In the lab, B6P (R-3m) shows a thermal conductivity of 0.38 W/(cm K) (polycrystal, 298 K, impure oligocrystalline sample) and a thermal conductivity of 38 W/(m K) (boron carbide type, polycrystal, 300 K). With PBEsol, we obtain for rhombohedral B₆P (space group R-3m, rhombohedral) a lowest ω_opt(Γ) (< 0 if imaginary) of 323.5 cm⁻¹, an average κL at 300 K of 199.9 W/mK, a phonon thermal conductivity κph in the plane normal to c at 300 K of 209.1 W/mK, a phonon thermal conductivity along the c-axis at 300 K of 181.6 W/mK and a lattice thermal conductivity (κxx + κyy + κzz)/3 at 300 K with one isotope per element of 224.9 W/mK.

Calculations on trigonal GaAl₂Sb₃ (space group P3m1, trigonal) with PBEsol yield a ρ_calc of 4.650 g/cm3, an average nearest-neighbor distance ⟨dNN⟩ of 2.659 Å, a lattice parameter a of 4.350 Å, a c-axis length of 10.65 Å and a mean bond length between the Sb site and its 4 nearest neighbours of 2.664 Å.

Calculations on TiTaCN (space group P3m1) (on the lattice of ZrTaCN) with PBEsol yield a resistivity ρ at 300 K of 41.2 μΩ-cm.

Calculations on TiIrAl2 (space group I-4m2) with r2SCAN (remark: without LO-TO splitting) yield a highest phonon wavenumber at q = 0 (without LO–TO splitting) of 380 cm⁻¹.

With r2SCAN, we obtain for cubic LiGa₂Ge (space group Fm-3m, cubic) a cell volume per atom of 17.6 Å³/atom.

Calculations on full-Heusler HfPd₂Ga with r2SCAN yield a density of states N(E) averaged over approximately EF ± 0.2 eV of 0.533 states/eV per atom and a mean Fermi speed of 4.696 10⁵ m/s.

Calculations on cubic BAs (space group F-43m, cubic) (biaxially strained by +1.2% in the (001) plane) with GFN1-xTB (tight binding) yield an electron effective mass m* of 0.37 m_e.

With HSE06, we obtain for tetragonal BaTe₃ (space group P-42₁m, tetragonal) (remark: doubtful: the cells may differ in a second way, such as a distortion that only some of them made, so their differences needn't come from the stated change) a theoretical band gap Eg of 1.15 eV.